Calculated properties

Task: estimate the r2SCAN+rVV10 result for Sc+W co-substituted ZrO₂ with the tetragonal P42/nmc structure (cation-site fractions: 6.25% Sc, 3.12% W) (stress-free, Zr₂₉Sc₂WO₆₄ SQS supercell, one configuration).
Answer: average AIM (Bader) charge of Sc 2.14 e, average AIM (Bader) charge of Zr 2.70 e, average AIM (Bader) charge of W 3.08 e and average AIM (Bader) charge of O -1.34 e

Task: estimate the r2SCAN+rVV10 result for polar orthorhombic (Pca21) Hf0.5Zr0.5O2 with Sc on 12.5% of the cation sites and compensating vacancies on 3.12% of the O sites (clamped to the polar phase's (001) plane at +2% biaxial strain, in its own lowest orientation, one quasi-random Hf14Zr14Sc4O62 cell).
Answer: average AIM (Bader) charge of Sc 2.12 e, average AIM (Bader) charge of Hf 2.73 e, average AIM (Bader) charge of Zr 2.68 e and average AIM (Bader) charge of O -1.36 e